Calculated properties

Compound & Space group & Case & Theory & Total spin population on the La atoms [electrons] & Total spin population on the N atoms [electrons] & Total spin population on the O atoms [electrons] \\
\hline
hexagonal La2O3 & P-3m1 & N on O's site, charge 0, spin 1/2, on the O site with 6 La at a mean 2.73 Å, about D3d symmetry & r²SCAN on HSE06 geometries & 0.04 & 0.89 & 0.08 \\